Q: What does PET-OMat-S (machine-learned potential) give for CsSnTe3 (P-1)?
A: The elastic Debye temperature is 80.63 K.

Q: What does PBEsol give for CsRbGeBr4 (I4mm)?
A: The elastic Debye temperature is 141.1 K.

Q: What does HISS give for hexagonal ZrMgSi (P-6m2)?
A: The elastic Debye temperature is 454.7 K.

Q: What does PBEsol give for rhombohedral CsKGaInCl6 (R3)?
A: The elastic Debye temperature is 151.3 K.

Q: What does PBEsol give for tetragonal Li2InGaTe4 (I-42m)?
A: The elastic Debye temperature is 164.2 K.

Q: What does PBEsol give for trigonal In3AsSb2 (P3m1)?
A: The elastic Debye temperature is 204.3 K.

Q: What does optB88-vdW give for rhombohedral KMg4Sb3 (R-3m)?
A: The elastic Debye temperature is 252.2 K.

Task: estimate the PBEsol result for tetragonal MgScPt (I4mm).
Answer: elastic Debye temperature 271.2 K